Calculated properties

NbWS2Se2 [P-6m2] (keeping the WVS2Se2 lattice) was studied in r2SCAN+D3(BJ) (remark: without LO-TO splitting), where its ω_max(Γ) equals 426 cm^-1.
Within HISS, Zr3Se2 [I4/mmm] is found to have a computed band gap of 0.00 eV.
Within HSE06, Cd2MnS3 [P63mc] (on the lattice of Cd2ZnS3) is found to have a computed band gap of 1.96 eV.
Within r²SCAN, CoAg2SiO4 [I-42m] is found to have a crystal density of 5.930 g/cc, an average nearest-neighbour interatomic distance of 1.860 Å, a lattice constant a of 4.349 Å, a lattice constant c of 10.86 Å and an average nearest-neighbor distance at the 4-coordinate Co site of 1.971 Å.